densified glassy SiO₂, reaction Si-O + NH3 → Si-NH2 + H-O of one molecule with one Si-O bond, for one representative 1.62 Å Si–O bond, attacked Si coordinated by 4 O, leaving O by 2 Si, Si–O–Si angle 125° | rev-vdW-DF2 on r2SCAN+rVV10 geometries (remark: the same calculation in r2SCAN+rVV10 missed its lab check on reaction energies; the glass is a bond-switching model; other bonds change too) | ΔEr with respect to the isolated gas molecule and the empty glass host (exothermic if < 0): 1.23 eV
4H-carborundum (space group P6₃mc), gold replacing silicon (Au(Si)), 4H polytype, charge -2, spin 1/2, on the hexagonal site of Si, about Cs symmetry, nucleus: C with 4 Si at 1.87 to 1.90 Å, 4.76 Å from the atom with the most spin, mean of 2 alike | HSE06 | carbon-13 contact hyperfine coupling: 13.7 MHz | ¹³C anisotropic hyperfine parameter b (A∥ = a + 2b): 5.12 MHz | integrated spin magnetization in the atom's Voronoi volume: 0.043 electrons | local s-channel spin population (PAW-sphere projection): 0.003 electrons | p-projected spin magnetization within the atom's PAW sphere: 0.027 electrons
aqueous acid attack by H₃O⁺ on cluster-modeled InP (In(OH)₂(H₂O)-PH₂) with hydrolytic In-P bond rupture, reactants plus 4 explicit H2O, etchant conc. 1 M, hydrolysis route | PBE0-D3(BJ)/SMD//B3LYP-D4 (remark: this method missed its lab check; the metal has fewer neighbors than in many solids, so may react far more easily than its film; the metal may hold too few waters; ωB97M-V's barriers on metals are below measured ones) | Gibbs energy of activation at 25 °C taken as the largest increase from the reactants or any preceding minimum: 83.3 kJ mol⁻¹ | lg(k/s⁻¹) per bond from Eyring theory at 25 °C and c(etchant) = 1 mol/L: -1.8
F on O's site in amorphous In2O3, at an O site originally bonded to In at 2.12 Å, In at 2.12 Å, In at 2.18 Å, In at 2.25 Å, Fermi level at the conduction band minimum, against ½F2 and ½O2 | DD-PBE0 (remark: a learned potential made the glass; not checked against measurements; one site in one model) | formation energy in charge state +1: -1.23 eV
the aqueous cleavage of the Si-Si bond of Si(OH)2-Si on an edge of a ten-atom cage cut from silicon and capped with H, as on a (100) face (a cluster model of silicon) by water (helped by NH3), 3 further explicit waters, etchant at 1 mol/L, associative path | LC-ωPBE-D3(BJ)/SMD//B3LYP-D4 (remark: this method missed its lab check) | ΔG of the reactant complex vs. separated reactants (25 °C): 5.9 kJ mol⁻¹ | G(TS1) − G(separated reactants) for Si–O bond formation with H transfer at 25 °C: 49.8 kJ mol⁻¹ | free-energy difference at 25 °C (first intermediate, an adduct, minus separated reactants): 40.6 kJ mol⁻¹ | Gibbs energy change from the separated reactants to transition state 2 (Si–Si bond scission) at 25 °C: 48.0 kJ mol⁻¹ | Gibbs free energy change at 25 °C from the separated reactants to the second intermediate, with the bond broken and a new group bonded to the central atom: 23.9 kJ mol⁻¹ | TS3 free energy referenced to the free reactants (H transfer, 25 °C): 32.6 kJ mol⁻¹
gaseous Ti(NMe2)4, name: tetrakis(dimethylamido)titanium (TDMAT) | G0W0@ωB97X-D3(BJ)//ωB97X-D3(BJ) (remark: not checked against measurements) | EB of occupied level 13 (numbered from the HOMO, degenerate levels grouped): 22.5 eV | EB of occupied level 14 (numbered from the HOMO, degenerate levels grouped): 26.7 eV
gas-phase reaction SiH2(NEt2)2 + HF → SiH2F(NEt2) + HNEt2 | transition-state theory on PBE0-D3(BJ) (remark: not checked against measurements; the reactants first form a complex; the barrier from the reactants' complex may be much higher) | log10 of the pseudo-first-order rate constant in s⁻¹ at 100 Pa of co-reactant and 200 °C: 1.6 | log10 of the pseudo-first-order rate constant in s⁻¹ at 100 Pa of co-reactant and 300 °C: 1.6 | log10 of the pseudo-first-order rate constant in s⁻¹ at 100 Pa of co-reactant and 400 °C: 1.7
bare α-Al2O3(0001), Si atom (in Cl3Si; bonded to 3 Cl) of the adsorbed product of the step SiCl3* → SiCl2* + Cl* (earlier: Si2Cl6 dissociates at its bond to SiCl3; SiCl3 = trichlorosilyl), coverage 0.73 per nm² | r2SCAN ΔSCF on r2SCAN+rVV10 geometries (remark: its lab check passed, but had no case like this; the product may have lower forms) | Si 2p3/2 BE (vs. E_vac of the adsorbate-free surface, one-point calibration to experiment): 107.14 eV